{"formula": "SiMe4 adsorbed on Ru(0001), with a full layer of H in fcc hollows", "case": "adsorbed without dissociation, 0.99/nm²", "xc": "r2SCAN+rVV10", "remark": "not checked against measurements", "adsorption energy (negative if bound) [eV]": -0.40}
{"formula": "EtOH adsorbed on fluorinated bixbyite In2O3(111), with 3.4 bridging F per nm²", "case": "adsorbed without dissociation, 0.56/nm²", "xc": "rev-vdW-DF2//r2SCAN+rVV10", "remark": "not checked against measurements", "adsorption energy (negative if bound) [eV]": -1.23}
{"formula": "octafluorocyclobutane adsorbed on amorphous InGaZnO4 with 6.9 OH per nm²", "case": "coverage 0.86 per nm², intact", "xc": "RPBE-D3//r2SCAN+rVV10", "remark": "not checked against measurements; one small patch, and a learned potential made the glass; the surface is metastable, as it has a lower form", "adsorption energy (negative if bound) [eV]": -0.36}
{"formula": "Zr(OMe)4 adsorbed on hydroxylated α-Al2O3(0001), with 15.3 bridging OH per nm²", "case": "adsorbed without dissociation, 0.73/nm²", "xc": "r2SCAN+rVV10", "remark": "not checked against measurements; counts from the monomer, though the vapour can be largely dimers", "adsorption energy (negative if bound) [eV]": -1.95}
{"formula": "XeF2 adsorbed on H-terminated Si(100)-(2×1) with one H per dimer atom", "case": "adsorbed without dissociation, 0.85/nm²", "xc": "HSE06-D3//r2SCAN+rVV10", "remark": "not checked against measurements; at best metastable, as a reacted form is lower in r2SCAN+rVV10", "adsorption energy (negative if bound) [eV]": -0.30}
{"formula": "H2O adsorbed on bare GaSb(110)", "case": "coverage 0.63 per nm², intact", "xc": "HSE06-D3//r2SCAN+rVV10", "remark": "the same calculation in r2SCAN+rVV10 missed its lab check", "adsorption energy (negative if bound) [eV]": -0.79}
{"formula": "Ta(NMe2)5 adsorbed on bare Rh(111)", "case": "adsorbed without dissociation, 1.01/nm²", "xc": "rev-vdW-DF2", "remark": "the same calculation in r2SCAN+rVV10 missed its lab check; at best metastable, as a reacted form is lower in r2SCAN+rVV10", "adsorption energy (negative if bound) [eV]": -1.74}
{"formula": "ZrCl4 adsorbed on Si-CH3-terminated a-SiO2 (4.1 Si-CH3 nm⁻²)", "case": "adsorbed without dissociation, 0.69/nm²", "xc": "rev-vdW-DF2//r2SCAN+rVV10", "remark": "not checked against measurements; one small patch, and a learned potential made the glass; at best metastable, as a reacted form is lower in r2SCAN+rVV10", "adsorption energy (negative if bound) [eV]": -0.79}
{"formula": "HNMe2 adsorbed on bare Ge(100), with buckled dimers (p(2×2))", "case": "adsorbed without dissociation, 0.78/nm²", "xc": "r2SCAN+rVV10", "remark": "this method missed its lab check", "adsorption energy (negative if bound) [eV]": -1.63}
{"formula": "Al(CH3)F2 on Al-terminated RuAl(100)", "xc": "RPBE//rev-vdW-DF2", "remark": "the same calculation in rev-vdW-DF2 missed its lab check", "adsorption energy (negative if bound) [eV]": -1.75, "formation energy (against Al(s), CH4(g), HF(g) and H2(g)) [eV]": -3.63}
{"formula": "B2H6 adsorbed on an amorphous Si3N4 surface carrying 4.3 NH2 and 4.3 NH groups per nm²", "case": "adsorbed without dissociation, 0.86/nm²", "xc": "ωB97M-V//r2SCAN+rVV10", "remark": "not checked against measurements; one small patch, and a learned potential made the glass; the surface is metastable, as it has a lower form; at best metastable, as a reacted form is lower in r2SCAN+rVV10", "adsorption energy (negative if bound) [eV]": -0.43}
{"formula": "adsorbed SiH2Cl2 on 4H-SiC(0001):OH with every surface Si site bearing one OH", "case": "adsorbed without dissociation, 1.02/nm²", "xc": "r2SCAN+rVV10", "remark": "not checked against measurements; an idealized termination", "adsorption energy (negative if bound) [eV]": -0.33}
{"formula": "MoCl5 adsorbed on Mo(110) precovered with 10.7 H per nm²", "case": "1.12 nm² cell", "xc": "optB88-vdW//rev-vdW-DF2", "remark": "the same calculation in rev-vdW-DF2 missed its lab check on clean surfaces; the layer rearranges into a higher form than its reference, and a lower one may exist; an adsorbed state may be short-lived; it may split as it lands; a ligand has nearly left the adsorbed molecule", "adsorption energy (negative if bound) [eV]": -4.64, "change in adsorption energy from the clean surface (positive if weaker) [eV]": 1.53}
{"formula": "SiH4 adsorbate on the (110) face of fluorinated rutile SnO2, 4.7 terminal F/nm² and 4.7 bridging F/nm²", "case": "adsorbed without dissociation, 0.78/nm²", "xc": "rev-vdW-DF2//r2SCAN+rVV10", "remark": "not checked against measurements; depends on the slab's thickness; at best metastable, as a reacted form is lower in r2SCAN+rVV10", "adsorption energy (negative if bound) [eV]": -0.19}
{"formula": "adsorbed CHF3 on the Si0.5Ge0.5(100)-2×1 surface with singly H-terminated dimers (one H per dimer atom)", "case": "adsorbed without dissociation, 0.82/nm²", "xc": "HSE06-D3//r2SCAN+rVV10", "remark": "not checked against measurements; one random arrangement of the alloy", "adsorption energy (negative if bound) [eV]": -0.18}
{"formula": "EtOH adsorbed on W(110), with half a layer of O in threefold hollows (2×1)", "case": "adsorbed without dissociation, 0.88/nm²", "xc": "rev-vdW-DF2", "remark": "not checked against measurements", "adsorption energy (negative if bound) [eV]": -0.86}
{"formula": "SiH2I2 on the TiN(111) surface passivated by 1 ML of oxygen in the next nitrogen lattice sites, a third of it O-H groups and the rest bare O", "case": "adsorbed without dissociation, 1.08/nm²", "xc": "vdW-DF2", "remark": "not checked against measurements; an idealized termination", "adsorption energy (negative if bound) [eV]": -0.56}
{"formula": "RuCpEt(CO)2 adsorbed on amorphous Si2N2O with 1.7 NH2, 3.4 OH and 3.4 NH per nm²", "case": "adsorbed without dissociation, 0.85/nm²", "xc": "r2SCAN+rVV10", "remark": "not checked against measurements; one small patch, and a learned potential made the glass; the surface is metastable, as it has a lower form", "adsorption energy (negative if bound) [eV]": -0.84}
{"formula": "CH2NH adsorbate on the silicon-terminated (112) face of tetragonal-phase WSi2", "xc": "optB88-vdW//rev-vdW-DF2", "remark": "the same calculation in rev-vdW-DF2 missed its lab check", "adsorption energy (negative if bound) [eV]": -1.83, "formation energy (against CH4(g), NH3(g) and H2(g)) [eV]": 0.51}
{"formula": "clean anatase TiO2(101) with adsorbed CO", "case": "adsorbed without dissociation, 0.86/nm²", "xc": "HSE06-D3//r2SCAN+rVV10", "adsorption energy (negative if bound) [eV]": -0.49}
{"formula": "atomic F coadsorbed with 16.5 preadsorbed Si atoms per nm² on Ir(111)", "case": "1.03 nm² of surface per periodic cell", "xc": "r2SCAN+rVV10//rev-vdW-DF2", "remark": "the same calculation in rev-vdW-DF2 missed its lab check on clean surfaces; the layer has a lower arrangement that the search missed; the layer is metastable", "adsorption energy (negative if bound) [eV]": -5.52, "change in adsorption energy from the clean surface (positive if weaker) [eV]": -2.01}
{"formula": "SiCl3OCH(CH2N(CH3)2)(CH3) adsorbed on the mixed Ni/Si-terminated NiSi(111) surface", "xc": "optB88-vdW//rev-vdW-DF2", "remark": "the same calculation in rev-vdW-DF2 missed its lab check", "adsorption energy (negative if bound) [eV]": -1.61, "formation energy (against CH4(g), NH3(g), H2O(g), SiH4(g), HCl(g) and H2(g)) [eV]": -0.64}
{"formula": "cyclo[CH(SiH3)CHCHCHCH] adsorbed on Si/Ti-terminated C54-TiSi2(131) (axes a < b < c)", "xc": "RPBE//rev-vdW-DF2", "remark": "the same calculation in rev-vdW-DF2 missed its lab check", "adsorption energy (negative if bound) [eV]": -0.66, "formation energy (against SiH4(g), CH4(g) and H2(g)) [eV]": 6.01}
{"formula": "CoCl2 adsorbed on Co(0001)", "xc": "optB88-vdW//rev-vdW-DF2", "remark": "the same calculation in rev-vdW-DF2 missed its lab check", "adsorption energy (negative if bound) [eV]": -3.31, "formation energy (against Co(s), HCl(g) and H2(g)) [eV]": -2.03}
{"formula": "1,3-dimethylimidazol-2-ylidene adsorbed on hydroxylated monoclinic HfO2(-111), with 2.3 terminal OH and 2.3 bridging OH per nm²", "case": "coverage 0.76 per nm², intact", "xc": "r2SCAN+rVV10", "remark": "not checked against measurements", "adsorption energy (negative if bound) [eV]": -1.83}
{"formula": "HfCl4 adsorbed on bare Cu(100)", "case": "coverage 0.99 per nm², intact", "xc": "vdW-DF2", "remark": "the same calculation in r2SCAN+rVV10 missed its lab check", "adsorption energy (negative if bound) [eV]": -0.37}
{"formula": "cyclo[C(CHCH3)CHCHCHCH] adsorbed on Al/Ir-terminated IrAl(110)", "xc": "RPBE//rev-vdW-DF2", "remark": "the same calculation in rev-vdW-DF2 missed its lab check", "adsorption energy (negative if bound) [eV]": -0.87, "formation energy (against CH4(g) and H2(g)) [eV]": 8.16}
{"formula": "single chlorine atom adsorbed on the clean β-Ga2O3(010) surface", "case": "coverage of 0.73 nm⁻²", "xc": "RPBE-D3//r2SCAN+rVV10", "remark": "not checked against measurements; the gap nearly closes, so it's sensitive to the cell and method; the surface is metastable, as it has a lower form", "adsorption energy (negative if bound) [eV]": -2.56, "adsorption energy (against half a free Cl2 molecule) [eV]": -1.27}
{"formula": "HCl adsorbed on AlN(10-10), with one NH2 on each top Al and one H on each top N", "case": "coverage 1.08 per nm², intact", "xc": "rev-vdW-DF2//r2SCAN+rVV10", "remark": "not checked against measurements; at best metastable, as a reacted form is lower in r2SCAN+rVV10", "adsorption energy (negative if bound) [eV]": -0.16}
{"formula": "CoCp(CO)2 adsorbed on Co/Si-terminated CoSi(100)", "xc": "optB88-vdW//rev-vdW-DF2", "remark": "the same calculation in rev-vdW-DF2 missed its lab check", "adsorption energy (negative if bound) [eV]": -2.27, "formation energy (against Co(s), CH4(g), H2O(g) and H2(g)) [eV]": 7.30}
{"formula": "nitrogen adatom on the clean MgO (100) surface", "case": "coverage of 0.71 nm⁻²", "xc": "HSE06-D3//r2SCAN+rVV10", "remark": "not checked against measurements", "adsorption energy (negative if bound) [eV]": -1.00, "adsorption energy (against half a free N2 molecule) [eV]": 3.91}
{"formula": "SiCl4 adsorbed on the clean InP(110) surface", "case": "adsorbed without dissociation, 0.68/nm²", "xc": "RPBE-D3//r2SCAN+rVV10", "remark": "the same calculation in r2SCAN+rVV10 missed its lab check; at best metastable, as a reacted form is lower in r2SCAN+rVV10", "adsorption energy (negative if bound) [eV]": -0.39}